[dielectric-dependent range-separated hybrid r2SCAN] Zr interstitial impurity inside a free-standing octahedral (1T) ZrS₂ monolayer (remark: such values missed their lab check): double donor level (2+/+) above Ev = 1.70 eV, double donor level (2+/+) below Ec = 1.16 eV, (+2/+1) transition level referenced to vacuum = -5.81 eV